Calculated properties

Q: What does r2SCAN+SOC give for a Hf-on-Ta substitution (site 3 of 3) in Ta5Mo4 [P-3m1, trigonal] (site fraction 1/20) (remark: doubtful: it includes the strain energy of another functional's geometry)?
A: The substitution energy is 0.59 eV.